We ran HSE06 on the In–Nb complex (InHf–NbHf) in baddeleyite-type HfO₂ (charge +1, spin 1/2, about C1 symmetry, nucleus: Hf with 7 O at 2.04 to 2.23 Å, 2.23 Å from the atom with the most spin) (remark: the isotropic part lacks core polarization) and found that its isotropic hyperfine coupling constant of ¹⁷⁷Hf is -14.5 MHz and its dipolar ¹⁷⁷Hf hyperfine coupling constant T (A∥ = a_iso + 2T) is -0.70 MHz.